First-principles data

Within r2SCAN+rVV10, fluorite CdF2 [Fm-3m] is found to have a magnetic moment of 0.00 μB/atom.
Within r2SCAN, PbSn(BO3)2 [R-3] is found to have a magnetic moment of 0.00 μB/atom.
MnCN₂ [R-3m, No. 166] was studied in r2SCAN+rVV10, where its magnetic moment equals 0.00 μB/atom.
BaCuScS₃ [Cmcm, No. 63] was studied in r2SCAN+rVV10, where its magnetic moment equals 0.00 μB/atom.